Calculated properties

r²SCAN+D3(BJ)-ATM run on monoclinic ordered GaAs₀.₂₅Sb₀.₇₅ (Cm, No. 8), neutral Ga-site vacancy (site 4 of 6), 32-atom cell finished: calculated widest band gap in the vicinity of the Fermi level = 0.277 eV, calculated E_LUMO − E_HOMO = 0.000 eV; vs measured: undoped GaAs0.25Sb0.75 (alloy, F-43m): band gap 0.68 eV (polycrystal, 300 K, optical)
SOGGA run on Ir6Cu6Al11Ga (P1), middle pair (remark: doubtful: it includes the strain energy of another functional's geometry) finished: pair interaction energy E_int (negative values indicate attraction) = -0.176 eV
LDA run on orthorhombic Ag5 In2 Sn1 (Pmmm, No. 47), neutral antisite Ag on the Sn sublattice, 32-atom cell, from the pure elements (remark: doubtful: it includes the strain energy of another functional's geometry) finished: E_form = -0.06 eV
r2SCAN run on MgVN2 (R-3m) finished: volume per atom = 9.2 Å3/atom
HSE06 run on orthorhombic ordered In₀.₇₅Al₀.₂₅P₀.₅Sb₀.₅ (Fmm2, No. 42) finished: calculated widest band gap in the vicinity of the Fermi level = 0.688 eV, calculated E_LUMO − E_HOMO = 0.688 eV
HSE06 run on orthorhombic Ge1 O4 Sr2(0 1 0) (Fddd, No. 70), 7.8 Å film finished: surface energy γ = 1.00 J m-2
r2SCAN run on tetragonal Al1 Sn2 Ti5(1 0 1) (I4/mcm, No. 140), 11.5 Å film finished: work function = 3.86 eV
HSE06 run on tetragonal Cs2 Hg1 Sn1 Te4 (I4̄2m, No. 121), In at the Hg position, 1 in 4 finished: calculated widest band gap in the vicinity of the Fermi level = 1.252 eV, calculated E_LUMO − E_HOMO = 0.000 eV
GAM run on monoclinic H1 La1 S2 (P2₁/m, No. 11) (remark: doubtful) finished: directionally averaged hole effective mass (harmonic mean) = 0.959 m_0
HSE06 run on tetragonal Br2 Cl4 Cs2 Ge1(1 0 1) (I4/mmm, No. 139), 11.9 Å film finished: CBM depth below vacuum = 3.88 eV
PET-OMat-S (machine-learned potential) run on hexagonal ordered Sr₀.₅Ca₀.₅Pt₄B (P6/mmm, No. 191) finished: E_f = -0.67 eV per atom
r2SCAN run on rhombohedral As6 Co6 Mn2 Ti1 (R3̄, No. 148) finished: calculated Eg = 0.00 eV
HSE06 run on Ag, (311)-cut slab, about 10 Å thick, with Al for the outermost Ag finished: work function = 4.40 eV
HSE06 run on orthorhombic B2 Co1 Nb1 (Pnma, No. 62), Rh at the Co position, 1 in 8 finished: energy of substitution = -0.17 eV
PBEsol run on NbRh2Cu (P4/mmm), neutral Nb-on-Cu antisite, 32-atom cell, from the pure elements finished: E_form = 0.70 eV
PET-MAD-S 1.6 (machine-learned potential) run on tetragonal B2 V3(1 0 1) (P4/mbm, No. 127), 7.9 Å film finished: surface energy γ = 4.11 J m-2
MACE-MPA-0 (machine-learned potential) run on tetragonal As2 Ba1 Ir2 (I4/mmm, No. 139) finished: bulk modulus = 82 GPa
PBEsol run on cubic Cr1 V1(1 1 1) (Fd3̄m, No. 227), 6.6 Å film finished: calculated Eg = 0.00 eV
LDA run on hexagonal Hg2 U1 (P6/mmm, No. 191) finished: density of states within about 0.2 eV of the Fermi energy = 1.714 states/eV per atom, average Fermi velocity = 1.818 10⁵ m/s, spin polarization ratio near the Fermi energy = 59.89 %, maximum spin magnetic moment on a single atom = 2.447 μB
PBEsol run on hexagonal Co1 Hf3 Nb3 Sb2 (P6̄2m, No. 189) finished: C33 = 231.4 GPa, C44 = 82.04 GPa, maximum zone-centre vibrational frequency of the computational cell = 234.1 cm⁻¹, Poisson's ratio νH in the Hill approximation = 0.300, longitudinal wave speed cL in a polycrystal = 4.824 km s⁻¹, polycrystalline transverse sound velocity = 2.577 km s⁻¹
HSE06 run on tetragonal Pd1 Ta8(1 0 0) (I4/mmm, No. 139), 4.8 Å film (remark: doubtful) finished: density of states within about 0.2 eV of the Fermi energy = 0.520 states/eV per atom
r2SCAN run on monoclinic ordered CuGaSe₀.₅Te₁.₅ (C2, No. 5) finished: a = 13.14 Å, unit-cell edge length b = 5.937 Å, c = 5.927 Å
PBEsol run on CsPbF3 (R3c), neutral Pb vacancy, 30-atom cell, from the pure elements finished: E_form = 3.85 eV
HSE06 run on Cs2Cd2SPo2 (C2/m), (010) surface, 7.1 Å film finished: surface energy γ = 0.25 J m-2